Simulation summary

Formula & Symmetry & Functional & Enthalpy of mixing ΔH_mix from the Fm-3m end members TiFe2Si and TiRu2Si [meV per atom] \\
\hline
Ti3FeRu5Si3 & Imm2 & rev-vdW-DF2 & 17.64 \\